We ran r2SCAN+D3(BJ) on SbNbS4 (space group Cm, monoclinic) and found that its lattice constant a is 12.27 Å, its lattice constant b is 3.450 Å, its c lattice constant is 6.302 Å, its crystallographic density D_x is 4.337 g cm⁻³, its mean nearest-neighbour (NN) spacing is 2.484 Å and its conventional-cell β is 100.1 deg.